Computed values

## MoSi2 [I4/mmm], Cr migration by the interstitial mechanism
optB86b-vdW on r²SCAN geometries results
remark: not checked against measurements
barrier to migration parallel to the (001) plane: 1.13 eV
3D migration barrier: 1.43 eV

## O-vacancy diffusion along the (100) twin boundary in m-ZrO2, net charge 0 e
DFT (PBEsol) results
remark: the same calculation in r2SCAN missed its lab check; a carrier is delocalized, so it depends on the cell's size
migration activation energy Ea,m parallel to [010]: 2.30 eV